α-germanium telluride in R3m, substitutional Si on the Te site (Si$_\text{Te}$)
functional: r²SCAN+rVV10 with HSE06 band edges
remark: further charges may be stable
transition level ε(0/-) measured from the VBM: 0.00 eV
transition level ε(0/-) measured down from the CBM: 0.72 eV
transition level ε(-/2-) measured from the VBM: 0.00 eV
transition level ε(-/2-) measured down from the CBM: 0.72 eV

cuprite (cuprous oxide), substitutional Zn on the Cu site (Zn$_\text{Cu}$)
functional: DFT-HSE06
μ$_{spin}$(q = +1): 0 μB
μ$_{spin}$(q = 0): 1 μB
μ$_{spin}$(q = -1): 0 μB

orthorhombic disilicon dinitride oxide, interstitial Al diffusion, +1 charge state
functional: RPA+ on r²SCAN's orbitals
remark: this method missed its lab check
migration energy along the [0 0 1] direction: 0.61 eV

C$_{20}$H$_{12}$FeN$_{8}$Pd in P$\bar{1}$
functional: r²SCAN+rVV10
energy of exfoliation: 34.8 meV/Å^2
E$_{exf}$ per atom: 41 meV per atom
ionization potential of the 2D sheet: 3.33 eV
monolayer electron affinity: 1.91 eV

Cu$_{3}$Sn(PO$_{4}$)$_{4}$ (010) surface in Pm, terminated by 2 O, with CuSnP$_{2}$O$_{4}$ beneath, from the bulk band edges
functional: DFT-HSE06
E$_{vac}$ − E$_{CBM}$: 7.71 eV

AgCuGa$_{2}$O$_{4}$ (11$\bar{2}$0) surface in P$\bar{6}$m2, AgCuGa$_{2}$O$_{4}$-terminated, with AgCuGa$_{2}$O$_{4}$ beneath, from the bulk band edges
functional: DFT-r2SCAN
ionization energy: 4.65 eV

monoclinic ZrO2 in P21/c, La on Zr's site next to Sr on Zr's site
functional: DFT-r2SCAN
metastable transition level ε(2-/3-) measured from the VBM: 0.64 eV

low-temperature orthorhombic lanthanum cuprate (110) surface, terminated by a half layer of Cu, with La beneath
functional: DFT-r2SCAN
bulk CBM minus lowest unoccupied surface-state energy: 0.54 eV
mean in-plane tensile surface stress: 0.7 N/m